First-principles data

We ran r2SCAN meta-GGA on Hg2ZnTeSSe in P21 and found that its bulk modulus is 53 GPa.